With GGA-PBEsol, we obtain for HgZn3Se2Te2 (Pmm2) a Hill shear modulus of 21.57 GPa, a modulus of elasticity (Hill average) of 57.11 GPa, a Poisson's ratio (Hill) of 0.324, a longitudinal sound velocity vl (polycrystalline) of 3.621 km/s and a polycrystalline shear wave velocity of 1.848 km/s.